Simulation summary

compound	symmetry	method	shear modulus [GPa]	modulus of elasticity in tension [GPa]
Al1 La1 Ru1	#129	DFT (r2SCAN)	24	63